Crystal, Symmetry, Method, Average volume per atom [Å^3/atom]
triclinic Br2 I2 Se3, "P-1, No. 2", r2SCAN+rVV10, 35
tetragonal I3 O1 Sr2, "I4/m, No. 87", r2SCAN+rVV10, 35